Computed values

Formula, Space group, System, Functional, Remark, Result
rhombohedral Ge2 Ta3 Ti3, "R32, rhombohedral", "(1,1) superlattice", r2SCAN, -, density of states within about 0.4 eV of the Fermi level 1.151 states/eV per atom
Mg4PdPtCu6, R-3m, 2 + 2 superlattice, PBEsol, -, density of states within about 0.4 eV of the Fermi level 0.325 states/eV per atom
tetragonal ordered Cd0.5Hg0.5S, "P4/nmm, tetragonal", "(4,4) superlattice", r2SCAN, -, density of states within about 0.4 eV of the Fermi level 0.293 states/eV per atom
CoNiSi2, P21/m, 1 + 1 superlattice, SOGGA, -, density of states within about 0.4 eV of the Fermi level 0.391 states/eV per atom
cubic Al1 Cd1 Pd2, "Fm-3m, cubic", -, vdW-DF2, -, density of states within about 0.4 eV of the Fermi level 0.354 states/eV per atom
tetragonal Ca2 Ge1 Pd4 Si2 Sn1, "P4mm, tetragonal", "(1,1) superlattice", r2SCAN, -, density of states within about 0.4 eV of the Fermi level 0.477 states/eV per atom
tetragonal Nb1 Ta1 Tl2 Zn4, "P4/mmm, tetragonal", "(1,1) superlattice", HSE06, -, density of states within about 0.4 eV of the Fermi level 0.202 states/eV per atom
CeSeCl, P4/nmm, -, r2SCAN, -, density of states within about 0.4 eV of the Fermi level 0.971 states/eV per atom; spin polarisation near the Fermi level 99.83 %; largest spin moment on one atom 0.985 μB
monoclinic Ga1 Mg1 Zn2, "C2/m, monoclinic", -, optB88-vdW, -, density of states within about 0.4 eV of the Fermi level 0.323 states/eV per atom
trigonal Au6 Cu1 In2 Pd1, "P3m1, trigonal", "(2,2) superlattice", r2SCAN-L, -, density of states within about 0.4 eV of the Fermi level 0.354 states/eV per atom
La2Ir3NiP4, P-4m2, -, r2SCAN, -, density of states within about 0.4 eV of the Fermi level 0.535 states/eV per atom
tetragonal In2 Ni1, "I4/mcm, tetragonal", -, LAK, -, density of states within about 0.4 eV of the Fermi level 0.443 states/eV per atom
tetragonal Ag2 La1 Pb2, "I4/mmm, tetragonal", -, r2SCAN, -, density of states within about 0.4 eV of the Fermi level 0.317 states/eV per atom
MnCo2Al2Ga2, P4mm, 1 + 1 superlattice, MVS, -, density of states within about 0.4 eV of the Fermi level 0.508 states/eV per atom; spin polarisation near the Fermi level 5.74 %; largest spin moment on one atom 3.111 μB
orthorhombic Co1 Mn3, "Pmmn, orthorhombic", -, HSE12, -, density of states within about 0.4 eV of the Fermi level 0.676 states/eV per atom
orthorhombic CrB4 (chromium tetraboride), "Pnnm, orthorhombic", -, r2SCAN, -, density of states within about 0.4 eV of the Fermi level 0.108 states/eV per atom
trigonal In4 Sb1, "P-3m1, trigonal", -, rSCAN, "doubtful: differences from other cells or methods may come from unequal k-meshes, smearings or other settings", density of states within about 0.4 eV of the Fermi level 0.441 states/eV per atom
trigonal Cu4 La1 Li2 P4 Y1, "P-3m1, trigonal", "(2,2) superlattice", HSE06, -, density of states within about 0.4 eV of the Fermi level 0.046 states/eV per atom
hexagonal In1 Sn1, "P-6m2, hexagonal", "(1,1) superlattice", LDA, -, density of states within about 0.4 eV of the Fermi level 0.518 states/eV per atom
hexagonal C1 Hf1 Nb1 Se1, "P-6m2, hexagonal", -, WC, -, density of states within about 0.4 eV of the Fermi level 0.364 states/eV per atom
hexagonal Ag1 Au4 Sr1, "P-6m2, hexagonal", -, HSE06, -, density of states within about 0.4 eV of the Fermi level 0.277 states/eV per atom
orthorhombic Ge1 La2 P1 Te2 Y2, "Cmm2, orthorhombic", "(2,2) superlattice", optB88-vdW, -, density of states within about 0.4 eV of the Fermi level 0.318 states/eV per atom
hexagonal Co3 Ni4 Ru3 Y2, "P6/mmm, hexagonal", "(2,2) superlattice", r2SCAN, -, density of states within about 0.4 eV of the Fermi level 0.930 states/eV per atom; spin polarisation near the Fermi level -36.93 %; largest spin moment on one atom 1.829 μB
Ti2TaNb, Pmm2, 1 + 1 superlattice, HSE06, -, density of states within about 0.4 eV of the Fermi level 1.018 states/eV per atom